Calculated properties

## monoclinic Sr₂AcPaN₄ (space group No. 10)
r²SCAN results
mean Bader charge (Sr): 1.44 e
mean Bader charge (Ac): 1.93 e
mean Bader charge (Pa): 2.47 e
mean Bader charge (N): -1.82 e

## monoclinic Sr₃Pd₄Si₂ (space group No. 12)
r²SCAN results
mean Bader charge (Sr): 1.38 e
mean Bader charge (Pd): -1.08 e
mean Bader charge (Si): 0.09 e

## FeIn2S4 (space group Fd-3m)
r²SCAN results
mean Bader charge (Fe): 1.13 e
mean Bader charge (In): 1.45 e
mean Bader charge (S): -1.01 e

## rhombohedral Zr₂Co₃Sn₂ (space group No. 160)
r²SCAN results
mean Bader charge (Zr): 1.47 e
mean Bader charge (Co): -0.77 e
mean Bader charge (Sn): -0.31 e